Calculated properties

RPBE predicts that PH3 adsorbed on bare IrO2(110) (coverage 0.83 per nm², intact) (remark: the thin slab distorts; at best metastable, as a reacted form is lower in r2SCAN+rVV10) has a shortest bond from adsorbate P to surface Ir of 2.28 Å.